With r2SCAN meta-GGA, we obtain for SiGe (F-43m) with P replacing 3.12% of the Ge atoms (7.3×10²⁰ cm⁻³) (neutral dopants arranged periodically in an ordered alloy, cell fixed to the undoped r2SCAN cell) (remark: not checked against measurements) a mean linear lattice strain if the cell were freed of -0.183 %, a linear lattice strain per dopant density of -2.49 Å³ and a calculated change in the band gap from the dopants' lattice strain alone of -0.008 eV.